compound  system  functional  remark  built-in voltage (top electron barrier minus bottom, at zero displacement field) [V]
wurtzite-phase AlN(0001) layer between two platinum (111) contacts held at the same potential  8 cation planes thick, fcc Pt strained to fit the film, abrupt single-domain model, with 1 N removed and 1 O added for each outermost cation at its top interface  LDA on r2SCAN+rVV10 geometries  not checked against measurements; an electrode reconstructed; such voltages were far off in lab checks, mostly with the wrong sign  -1.58
PbZr₀.₅Ti₀.₅O₃(001) thin-film capacitor (polar tetragonal P4mm phase) with Co-terminated CoAl(001) electrodes at zero bias (short circuit)  16 cation planes thick, ending in (Zr,Ti)O2 below and PbO above, ordered alloy, CsCl-type CoAl strained to fit the film, abrupt single-domain model  r2SCAN+rVV10  not checked against measurements; sensitive to spin; a band edge is near the Fermi level in r2SCAN+rVV10, so carriers may spill into the film; such voltages were far off in lab checks, mostly with the wrong sign  0.18
MFM capacitor at 0 V (ferroelectric: Pca21 Hf₀.₅Zr₀.₅O₂ (111), both electrodes: Rh (111))  6 cation planes thick, ordered alloy, fcc Rh strained to fit the film, abrupt single-domain model, polarization counted from cubic fluorite, with 1/2 O added and 1/2 H added for each outermost cation at its top interface  LDA on r2SCAN+rVV10 geometries  not checked against measurements; such voltages were far off in lab checks, mostly with the wrong sign  0.21
orthorhombic (Pca2_1) Hf₀.₅Zr₀.₅O₂(001) ferroelectric capacitor with N-terminated TiN(111) electrodes at zero bias  8 cation planes thick, ordered alloy, rock-salt TiN strained to fit the film, abrupt single-domain model, polarization counted from cubic fluorite, with 1 O added for each outermost cation at its top interface  r2SCAN+rVV10  not checked against measurements; an electrode reconstructed; sensitive to spin; such voltages were far off in lab checks, mostly with the wrong sign  -0.21
orthorhombic (Pca2_1) Hf₀.₅Zr₀.₅O₂(001) ferroelectric capacitor with O-terminated RuO₂(100) electrodes at zero bias  8 cation planes thick, ordered alloy, rutile RuO2 strained to fit the film, abrupt single-domain model, polarization counted from cubic fluorite, with 1/2 O removed and 1/2 N added for each outermost cation at its top interface  r2SCAN+rVV10  not checked against measurements; an electrode reconstructed; sensitive to spin; such voltages were far off in lab checks, mostly with the wrong sign  -0.78
a shorted capacitor of wurtzite Al0.67Sc0.33N (0001) between Ti-ended TiN(111) electrodes  8 cation planes thick, ordered alloy with zigzag chains of the rarer cation, rock-salt TiN strained to fit the film, abrupt single-domain model, with Nb in place of the metal of the electrode's first plane at its top interface  TASK on r2SCAN+rVV10 geometries  not checked against measurements; the electrode is strained by up to 5.6%; such voltages were far off in lab checks, mostly with the wrong sign  -0.02
short-circuited Rh(001)/PbZr₀.₅Ti₀.₅O₃(001)/Rh(001) capacitor with a tetragonal P4mm film  16 cation planes thick, ending in (Zr,Ti)O2 below and PbO above, ordered alloy, fcc Rh strained to fit the film, single domain  LDA on r2SCAN+rVV10 geometries  not checked against measurements; the electrode is strained by up to 6.0%; an interface reacted; such voltages were far off in lab checks, mostly with the wrong sign  0.11
a shorted capacitor of wurtzite Al0.67Sc0.33N (0001) between Mo(110) electrodes  8 cation planes thick, ordered alloy with zigzag chains of the rarer cation, bcc Mo strained to fit the film, abrupt single-domain model, with W in place of the metal of the electrode's first plane at its top interface  r2SCAN+rVV10  not checked against measurements; such voltages were far off in lab checks, mostly with the wrong sign  0.00
a shorted capacitor of polar (Pca21) ZrO2 (001) between Mo(110) electrodes  8 cation planes thick, bcc Mo strained to fit the film, abrupt single-domain model, polarization counted from cubic fluorite, with 1/2 O removed for each outermost cation at its top interface  RPBE on r2SCAN+rVV10 geometries  not checked against measurements; such voltages were far off in lab checks, mostly with the wrong sign  -0.19
a shorted capacitor of polar (Pca21) Hf0.5Zr0.5O2 (001) between Mo(110) electrodes  8 cation planes thick, ordered alloy, bcc Mo strained to fit the film, single domain, polarization counted from cubic fluorite, with Si in place of all the outermost cations at its top interface  LDA on r2SCAN+rVV10 geometries  not checked against measurements; an interface reacted; such voltages were far off in lab checks, mostly with the wrong sign  -0.14
MFM capacitor at V = 0 (film: Pca21 Hf₀.₅Zr₀.₅O₂ (001), both electrodes: W (110))  8 cation planes thick, ordered alloy, bcc W strained to fit the film, abrupt single-domain model, polarization counted from cubic fluorite, with Ti in place of the metal of the electrode's first plane at its top interface  PBEsol on r2SCAN+rVV10 geometries  not checked against measurements; a band edge is near the Fermi level in r2SCAN+rVV10, so carriers may spill into the film; electrons in the film probably pin an interface's barrier; such voltages were far off in lab checks, mostly with the wrong sign  -0.87